Computed values

Q: What does DFT (PBEsol) give for In$_2$Ga$_2$P$_3$As (R3m) (biaxially strained by +3% in the (0001) plane)?
A: The strain-induced change in total energy is 17.02 meV atom⁻¹ and the direction-averaged in-plane stress σ$_{ip}$ (positive for tension) is 3.830 GPa.

Q: What does revPBE give for ThCr2Si2-type BaPd$_2$As$_2$ (I4/mmm) (+3.6% biaxial strain in (001), no Poisson relaxation)?
A: The density of states N(E) averaged over approximately E$_F$ ± 0.2 eV is 0.454 states/eV per atom.

Task: estimate the DFT (PBE) result for WMoB$_4$ (P-6m2).
Answer: volume 9.2 A^3/atom

Q: What does mBJ give for HgZn$_3$S$_4$ (P3m1) (biaxially strained by -0.75% in the (0001) plane)?
A: The directionally averaged hole effective mass (harmonic mean) is 0.740 m_0.